Ga5AlN4P2 [No. 8], biaxially strained by -2% in the (001) plane
functional: MACE-MPA-0 (machine-learned potential)
energy difference ΔE with respect to the unstrained lattice: 5.862 meV atom⁻¹
average of the two in-plane principal stresses (tension taken as positive): -3.361 GPa

WMoTe4 [P-6m2], +1.6% uniaxial strain along [1-100]
functional: r2SCAN+rVV10
energy difference ΔE with respect to the unstrained lattice: 2.491 meV atom⁻¹
uniaxial stress σ (positive in tension): 1.920 GPa